Calculated properties

An O atom (bonded to 1 In, 1 Ga and 1 Zn at 1.87 to 2.05 Å) in amorphous InGaZnO4 of low density (5.53 g/cm³) (defect-free, quenched sample 1) was studied in LAK on r2SCAN geometries (remark: such values missed their lab check; a learned potential made the glass), where its quadrupole coupling C_Q of ¹⁷O equals -2.05 MHz.